First-principles data

At the r2SCAN+rVV10 level, a C atom (bonded to 2 O and C, and to N of the surface) of intact adsorbed EtCOOH on clean (100) facet of the cubic polymorph of TaN (distorted structure) (at a coverage of 0.65/nm²) (remark: the thin slab distorts; the surface is metastable, as it has a lower form; at best metastable, as a reacted form is lower) shows a shortest bond length C-O of 1.34 Å, a longest bond length C-O of 1.54 Å, a bond length C-C of 1.51 Å, a bond length C-N (to the surface) of 1.48 Å and a height above the adsorbate-free surface's top heavy atom of 1.6 Å.
At the r2SCAN+rVV10 level, a C atom (in a molecule with no bond to the surface; bonded to 2 O and C) of intact adsorbed EtCOOH on hydroxylated α-Al2O3(0001), with 15.3 bridging OH per nm² (coverage 0.73 per nm²) shows a shortest bond length C-O of 1.23 Å, a longest bond length C-O of 1.31 Å, a bond length C-C of 1.51 Å and a height above the adsorbate-free surface's top heavy atom of 3.1 Å.